DFT results

orthorhombic Co5Ga in No. 65
functional: PBEsol
wavenumber of the lowest-lying optical phonon at the Brillouin zone centre (negative if imaginary): 141.6 cm^-1

monoclinic BaAg2TiF8 in No. 10
functional: PET-MAD-S 1.6 (machine-learned potential)
wavenumber of the lowest-lying optical phonon at the Brillouin zone centre (negative if imaginary): 36.94 cm^-1

SiAsH in R3m, on the lattice of SiPH
functional: r2SCANh
calculated band-gap energy: 2.37 eV

tetragonal Ti8Mo2NiPd in No. 139
functional: LDA
DOS near E_F (about ±0.4 eV): 1.348 states/eV per atom

Al2SeSCl2 in P-1
functional: HSE06+D3
calculated band-gap energy: 4.75 eV

tetragonal CdHg4Se2Te3 in No. 119
functional: r2SCAN
remark: without LO-TO splitting
top zone-centre optical mode: 156 cm^-1

orthorhombic CsRbHgGeSe4 in No. 23
functional: HSE06
V/N: 32.4 Å^3/atom

KNaTl2Si2 in P4mm
functional: PET-OMat-S (machine-learned potential)
G_H: 7.65 GPa
Young's modulus (Voigt–Reuss–Hill average): 20.70 GPa
stiffness matrix element C11: 37.15 GPa
stiffness matrix element C12: 25.73 GPa
stiffness matrix element C13: 15.38 GPa
stiffness matrix element C33: 28.97 GPa

TiAg5 in P4/mmm
functional: r2SCAN
V/N: 17.1 Å^3/atom

orthorhombic In6PSb5 in No. 21, under 1 GPa
functional: PET-OMat-S (machine-learned potential)
remark: without LO-TO splitting
top zone-centre optical mode: 278 cm^-1

tetragonal MgInBr2Cl in No. 123, uniaxial strain ε = +3% along [110]
functional: r2SCAN
V/N: 28.2 Å^3/atom

rhombohedral Hf2NbSe6 in No. 148
functional: rVV10
bulk modulus K: 38 GPa